Calculated properties

Task: estimate the r²SCAN+rVV10 result for ZnSnSiO5 (space group P21/c).
Answer: calculated VBM–CBM gap 3.31 eV

Q: What does DFT (r2SCAN) give for InPd6NiTe (space group C2/m, No. 12)?
A: The D_calc is 10.78 g/cm3, the energy relative to the most stable decomposition products is 36 meV atom⁻¹, the cohesive energy of the solid is 4.09 eV per atom and the electronic DOS g(EF) is 0.54 per eV per atom.

Task: estimate the derived from diffusion Monte Carlo on cohesion (with LDA's fixed nodes) and from the RPA on formation and cohesion (on r²SCAN's orbitals) result for phosphenic fluoride (PO2F) (space group P2_1, No. 4).
Answer: cohesive energy missed by the RPA 0.34 eV per atom

Q: What does the learned potential PET-MAD, at its own relaxed structure and not DFT's give for SnSc2S4 (space group Cmc2_1, No. 36)?
A: The volume V after geometry optimisation with a machine-learned force field is 21.53 Å3/atom, the ML-potential energy of formation for structures optimised with the same potential is -1.685 eV per atom and the MLIP energy above competing phases (MLIP-relaxed structures) is 26 meV atom⁻¹.

Task: estimate the DFT (r2SCAN) result for Ta17CrN9 (space group Cm, No. 8).
Answer: formation energy per atom -0.95 eV per atom

Q: What does r²SCAN+DMFT at 600 K give for Ta2CrO7 (space group I-4m2, No. 119) (double counting: following, bands: r2scan, kelvin: 600)?
A: The proportion of states on the magnetic ions at the poorer edge of the DMFT band gap, defined as 0 if the gap is absent or set by a broad band is 0.00 %.

Task: estimate the DFT (r2SCAN) result for Si3O6I (space group R-3m).
Answer: magnetic moment 0.00 μB/atom

Task: estimate the hybrid DFT (HSE06) result for AlRbSiTe4 (space group I222, No. 23).
Answer: calculated VBM–CBM gap 1.88 eV